DFT results

MgTiO3 perovskite [#62] by hybrid DFT (HSE06) => median energy of the optical transitions 7.608 eV